Crystal	Theory	Remark	Distance of closest approach between Fe atoms [Å]
Σ25(534)[11-2] symmetric tilt GB in bcc Fe	DFT (r2SCAN)	r2SCAN probably overstates its magnetism	2.29